{"compound": "ZrSnF6 (zirconium tin fluoride)", "space_group": "Fm-3m", "method": "r2SCAN", "static dielectric constant": 15}
{"compound": "ScAl2N3", "space_group": "Cmc21", "method": "r2SCAN", "static dielectric constant": 11}